Simulation summary

According to HISS, hydrogen interstitial near the heterointerface of an amorphous Al<sub>2</sub>O<sub>3</sub> film on amorphous InGa<sub>3</sub>Zn<sub>2</sub>O<sub>8</sub> (1.3 Å from interface 2 in a-InGa<sub>3</sub>Zn<sub>2</sub>O<sub>8</sub>, bonded to 1 O for q = +1 and to 1 Ga + 1 In for q = -1) (remark: one site in one model; one charge is only metastable; the same calculation in HSE06 missed its lab check) has a transition level above valence band of amorphous InGa3Zn2O8 (+1/0) of 6.26 eV.

At the TASK level, hydrogen interstitial near the heterointerface of an amorphous HfO<sub>2</sub> film on amorphous InGa<sub>3</sub>Zn<sub>2</sub>O<sub>8</sub> (3.4 Å from interface 2 in a-HfO<sub>2</sub>, bonded to 1 O for q = +1 and to 2 Hf for q = -1) (remark: one site in one model; one charge is only metastable; the same calculation in HSE06 missed its lab check) shows a transition level above valence band of amorphous InGa3Zn2O8 (+1/0) of 4.70 eV and a transition level above valence band of amorphous InGa3Zn2O8 (+1/-1) of 2.87 eV.